DFT results

When LaCu6 in P21/c is calculated with DFT (r2SCAN), the number of 5d electrons per lanthanum atom in filled states is 2.7, the occupied La 5d band centre relative to EF is -2.77 eV, the number of 4f electrons per lanthanum atom in filled states is 0.2, the occupied La 4f band centre relative to EF is -2.31 eV, the number of 3d electrons per copper atom in filled states is 9.7 and the occupied Cu 3d band centre relative to EF is -3.01 eV.
When HfZr3Ir2 in Pmc21, orthorhombic is calculated with DFT (r2SCAN), the number of 5d electrons per hafnium atom in filled states is 2.9, the occupied Hf 5d band centre relative to EF is -2.35 eV, the number of 4d electrons per zirconium atom in filled states is 3.0, the occupied Zr 4d band centre relative to EF is -2.37 eV, the number of 5d electrons per iridium atom in filled states is 7.9 and the occupied Ir 5d band centre relative to EF is -3.36 eV.
When NaAlSe2 in C2/c, monoclinic is calculated with DFT (r2SCAN), the number of 3p electrons per aluminum atom in filled states is 1.7, the number of 4p electrons per selenium atom in filled states is 4.8 and the centroid of the occupied Se 4p PDOS (E_VBM = 0) is -1.88 eV.
We ran r2SCAN+rVV10 on C13H11N3O2 in P-1, triclinic and found that its number of 2p electrons per carbon atom in filled states is 2.6, its centroid of the occupied C 2p PDOS (E_VBM = 0) is -5.34 eV, its number of 1s electrons per hydrogen atom in filled states is 0.7, its centroid of the occupied H 1s PDOS (E_VBM = 0) is -5.94 eV, its number of 2p electrons per oxygen atom in filled states is 4.4 and its centroid of the occupied O 2p PDOS (E_VBM = 0) is -4.28 eV.
We ran DFT (r2SCAN) on Pd8Bi2Se in Immm, orthorhombic and found that its number of 4d electrons per palladium atom in filled states is 9.4, its occupied Pd 4d band centre relative to EF is -2.68 eV, its number of 6s electrons per bismuth atom in filled states is 1.7, its occupied Bi 6s band centre relative to EF is -11.36 eV, its number of 6p electrons per bismuth atom in filled states is 3.1 and its occupied Bi 6p band centre relative to EF is -4.09 eV.
We ran DFT (r2SCAN) on Ta3Co4B7 in Cmcm, orthorhombic and found that its number of 5d electrons per tantalum atom in filled states is 3.9, its occupied Ta 5d band centre relative to EF is -4.03 eV, its number of 3d electrons per cobalt atom in filled states is 7.8, its occupied Co 3d band centre relative to EF is -2.47 eV, its number of 2p electrons per boron atom in filled states is 2.6 and its occupied B 2p band centre relative to EF is -5.38 eV.
When CuTaF6 in R-3 is calculated with DFT (r2SCAN), the number of 3d electrons per copper atom in filled states is 9.8, the centroid of the occupied Cu 3d PDOS (E_VBM = 0) is -0.44 eV, the number of 5d electrons per tantalum atom in filled states is 2.1, the centroid of the occupied Ta 5d PDOS (E_VBM = 0) is -8.37 eV, the number of 2p electrons per fluorine atom in filled states is 5.5 and the centroid of the occupied F 2p PDOS (E_VBM = 0) is -7.06 eV.
We ran r2SCAN+rVV10 on TlSnSe3 in P-1 and found that its number of 4p electrons per selenium atom in filled states is 4.4 and its centroid of the occupied Se 4p PDOS (E_VBM = 0) is -2.32 eV.
When Gd2Ir3Ge5 in Ibam, orthorhombic is calculated with DFT (r2SCAN), the number of 4s electrons per germanium atom in filled states is 1.4, the occupied Ge 4s band centre relative to EF is -9.36 eV, the number of 4p electrons per germanium atom in filled states is 2.7 and the occupied Ge 4p band centre relative to EF is -4.00 eV.
When La3Zn2Sb3O14 in R-3m, rhombohedral is calculated with DFT (r2SCAN), the number of 5d electrons per lanthanum atom in filled states is 1.1, the centroid of the occupied La 5d PDOS (E_VBM = 0) is -2.48 eV, the number of 4f electrons per lanthanum atom in filled states is 0.2, the centroid of the occupied La 4f PDOS (E_VBM = 0) is -1.48 eV, the number of 3d electrons per zinc atom in filled states is 9.9 and the centroid of the occupied Zn 3d PDOS (E_VBM = 0) is -4.32 eV.
When Ga2VI8 in C2/m, monoclinic is calculated with r2SCAN+U+rVV10, the number of 4s electrons per gallium atom in filled states is 1.1, the centroid of the occupied Ga 4s PDOS (E_VBM = 0) is -7.30 eV, the number of 4p electrons per gallium atom in filled states is 1.8, the number of 3d electrons per vanadium atom in filled states is 3.7, the centroid of the occupied V 3d PDOS (E_VBM = 0) is -0.81 eV and the number of 5p electrons per iodine atom in filled states is 5.2.
We ran DFT (r2SCAN) on Er3Rh3Ga8 in Immm, orthorhombic and found that its number of 4p electrons per gallium atom in filled states is 2.2 and its occupied Ga 4p band centre relative to EF is -3.40 eV.
We ran DFT (r2SCAN) on Ba2PdInO6 in Fm-3m, cubic and found that its number of 5p electrons per indium atom in filled states is 0.7, its occupied In 5p band centre relative to EF is -3.82 eV, its number of 2p electrons per oxygen atom in filled states is 5.0 and its occupied O 2p band centre relative to EF is -1.86 eV.
We ran DFT (r2SCAN) on Ca3Ni2Sn3 in Cmcm, orthorhombic and found that its number of 3d electrons per nickel atom in filled states is 9.0, its occupied Ni 3d band centre relative to EF is -1.59 eV, its number of 5s electrons per tin atom in filled states is 1.6, its occupied Sn 5s band centre relative to EF is -7.34 eV, its number of 5p electrons per tin atom in filled states is 3.5 and its occupied Sn 5p band centre relative to EF is -2.21 eV.
We ran DFT (r2SCAN) on FePtAs6 in C2/m, monoclinic and found that its number of 4p electrons per arsenic atom in filled states is 3.3 and its centroid of the occupied As 4p PDOS (E_VBM = 0) is -4.27 eV.
When Y3NiPd in C2/m is calculated with DFT (r2SCAN), the number of 4d electrons per yttrium atom in filled states is 2.0, the occupied Y 4d band centre relative to EF is -1.74 eV, the number of 3d electrons per nickel atom in filled states is 8.9, the occupied Ni 3d band centre relative to EF is -2.04 eV, the number of 4d electrons per palladium atom in filled states is 9.3 and the occupied Pd 4d band centre relative to EF is -3.52 eV.
We ran DFT (r2SCAN) on TlSn2SbO8 in Cmmm, orthorhombic and found that its number of 2p electrons per oxygen atom in filled states is 5.0 and its centroid of the occupied O 2p PDOS (E_VBM = 0) is -2.52 eV.
When BaCaRu2Ge2 in P4mm, tetragonal is calculated with DFT (r2SCAN), the number of 4p electrons per germanium atom in filled states is 3.1 and the occupied Ge 4p band centre relative to EF is -2.89 eV.
When CaRuPF in P4/nmm, tetragonal is calculated with DFT (r2SCAN), the number of 4d electrons per ruthenium atom in filled states is 7.6, the occupied Ru 4d band centre relative to EF is -2.76 eV, the number of 3p electrons per phosphorus atom in filled states is 3.7, the occupied P 3p band centre relative to EF is -4.12 eV, the number of 2p electrons per fluorine atom in filled states is 5.8 and the occupied F 2p band centre relative to EF is -6.85 eV.
We ran DFT (r2SCAN) on Ni9Sb2As in P4/mmm, tetragonal and found that its number of 3d electrons per nickel atom in filled states is 8.9, its occupied Ni 3d band centre relative to EF is -2.08 eV, its number of 5s electrons per antimony atom in filled states is 1.6, its occupied Sb 5s band centre relative to EF is -11.15 eV, its number of 5p electrons per antimony atom in filled states is 3.5 and its occupied Sb 5p band centre relative to EF is -5.54 eV.
We ran r2SCAN+U on Na3Ni3IO8 in R-3m, rhombohedral and found that its number of 3d electrons per nickel atom in filled states is 8.2, its centroid of the occupied Ni 3d PDOS (E_VBM = 0) is -3.13 eV, its number of 5p electrons per iodine atom in filled states is 1.4, its centroid of the occupied I 5p PDOS (E_VBM = 0) is -7.81 eV, its number of 2p electrons per oxygen atom in filled states is 5.1 and its centroid of the occupied O 2p PDOS (E_VBM = 0) is -3.58 eV.
We ran DFT (r2SCAN) on Ba2Au3As in Fmmm, orthorhombic and found that its number of 4p electrons per arsenic atom in filled states is 4.4 and its occupied As 4p band centre relative to EF is -2.64 eV.
When Ba2In2Sb2P in P-1, triclinic is calculated with r2SCAN+rVV10, the number of 5p electrons per barium atom in filled states is 6.0, the occupied Ba 5p band centre relative to EF is -13.90 eV, the number of 5s electrons per indium atom in filled states is 1.3, the occupied In 5s band centre relative to EF is -5.45 eV, the number of 5p electrons per indium atom in filled states is 2.0 and the number of 5s electrons per antimony atom in filled states is 1.7.
When CsYW2O8 in P-3m1, trigonal is calculated with DFT (r2SCAN), the number of 5p electrons per cesium atom in filled states is 6.0, the centroid of the occupied Cs 5p PDOS (E_VBM = 0) is -5.39 eV, the number of 4d electrons per yttrium atom in filled states is 1.1, the centroid of the occupied Y 4d PDOS (E_VBM = 0) is -2.55 eV, the number of 5d electrons per tungsten atom in filled states is 3.2 and the centroid of the occupied W 5d PDOS (E_VBM = 0) is -3.13 eV.
When CuMnS2 in I-42d, tetragonal is calculated with DFT (r2SCAN), the number of 3d electrons per copper atom in filled states is 9.6, the occupied Cu 3d band centre relative to EF is -2.37 eV, the number of 3d electrons per manganese atom in filled states is 5.3, the occupied Mn 3d band centre relative to EF is -3.07 eV, the number of 3p electrons per sulfur atom in filled states is 4.9 and the occupied S 3p band centre relative to EF is -3.61 eV.
We ran r2SCAN+rVV10 on InRhF6 in C2/m and found that its number of 5s electrons per indium atom in filled states is 0.4, its centroid of the occupied In 5s PDOS (E_VBM = 0) is -6.91 eV, its number of 5p electrons per indium atom in filled states is 0.5, its centroid of the occupied In 5p PDOS (E_VBM = 0) is -5.44 eV, its number of 4d electrons per rhodium atom in filled states is 7.0 and its centroid of the occupied Rh 4d PDOS (E_VBM = 0) is -1.83 eV.
We ran DFT (r2SCAN) on TmMn2 in P63/mmc, hexagonal and found that its number of 5d electrons per thulium atom in filled states is 2.4, its occupied Tm 5d band centre relative to EF is -1.74 eV, its number of 3d electrons per manganese atom in filled states is 5.5 and its occupied Mn 3d band centre relative to EF is -3.22 eV.
We ran r2SCAN+U on MnAuF6 in C2/c, monoclinic and found that its number of 3d electrons per manganese atom in filled states is 4.6, its centroid of the occupied Mn 3d PDOS (E_VBM = 0) is -4.98 eV, its number of 5d electrons per gold atom in filled states is 9.1, its centroid of the occupied Au 5d PDOS (E_VBM = 0) is -2.49 eV, its number of 2p electrons per fluorine atom in filled states is 5.6 and its centroid of the occupied F 2p PDOS (E_VBM = 0) is -4.09 eV.
When Ba2Ga5Ge3 in Ibam, orthorhombic is calculated with DFT (r2SCAN), the number of 5p electrons per barium atom in filled states is 5.9, the occupied Ba 5p band centre relative to EF is -14.11 eV, the number of 4s electrons per gallium atom in filled states is 1.2, the occupied Ga 4s band centre relative to EF is -6.38 eV, the number of 4p electrons per gallium atom in filled states is 2.2 and the occupied Ga 4p band centre relative to EF is -3.83 eV.
We ran DFT (r2SCAN) on MgAs4 in P41212, tetragonal and found that its number of 4s electrons per arsenic atom in filled states is 1.7, its centroid of the occupied As 4s PDOS (E_VBM = 0) is -10.61 eV, its number of 4p electrons per arsenic atom in filled states is 3.5 and its centroid of the occupied As 4p PDOS (E_VBM = 0) is -2.98 eV.
When C14H14BrNO5 in P21, monoclinic is calculated with r2SCAN+rVV10, the number of 2p electrons per nitrogen atom in filled states is 1.9, the centroid of the occupied N 2p PDOS (E_VBM = 0) is -7.70 eV, the number of 4p electrons per bromine atom in filled states is 5.0 and the centroid of the occupied Br 4p PDOS (E_VBM = 0) is -2.03 eV.
We ran DFT (r2SCAN) on Rb2Bi(IO3)5 in Aem2, orthorhombic and found that its number of 5p electrons per iodine atom in filled states is 2.2, its centroid of the occupied I 5p PDOS (E_VBM = 0) is -4.96 eV, its number of 2p electrons per oxygen atom in filled states is 5.0 and its centroid of the occupied O 2p PDOS (E_VBM = 0) is -2.23 eV.